DFT results

With r2SCAN, we obtain for K₂SF₄Cl₂ [#87] a hole mass (harmonic mean over directions) of 1.340 m_e.
Calculations on Cs₂NaAlBr₆ [#225] with r2SCAN (remark: doubtful) yield a hole mass (harmonic mean over directions) of 1.288 m_e.
Calculations on Cs₃RbAu₂AsP [#6] with r²SCAN+D3(BJ) yield a hole mass (harmonic mean over directions) of 1.084 m_e.
With r2SCAN, we obtain for ordered Ba₀.₂₅Sr₀.₇₅S [#123] a hole mass (harmonic mean over directions) of 0.579 m_e, a shear modulus (Hill average) of 31.89 GPa, a Young's modulus (Hill average) of 78.88 GPa, an elastic constant C11 of 89.89 GPa and an elastic constant C12 of 41.33 GPa.
Calculations on Na₂LiAsSe₄ [#82] with rMGGAC yield a hole mass (harmonic mean over directions) of 1.080 m_e.
Calculations on Ba₄PTe₂I [#139] with LDA yield a hole mass (harmonic mean over directions) of 0.499 m_e.
With PBEsol, we obtain for TeSO₄ [#46] a hole mass (harmonic mean over directions) of 2.793 m_e.
With optB86b-vdW, we obtain for Li2SiF6 [P-31m] (remark: doubtful) a hole mass (harmonic mean over directions) of 6.640 m_e.
With r²SCAN+rVV10, we obtain for LaAgMo2O8 [I-4] a hole mass (harmonic mean over directions) of 5.223 m_e.
With r2SCAN, we obtain for Mg₂CdZn₃S₆ [#156] (remark: doubtful) a hole mass (harmonic mean over directions) of 0.659 m_e.
Calculations on BaSrSn₂S₄ [#10] with WC (remark: doubtful) yield a hole mass (harmonic mean over directions) of 0.445 m_e.
Calculations on Be₂Cd₃Se₅ [#160] with LAK yield a hole mass (harmonic mean over directions) of 0.418 m_e.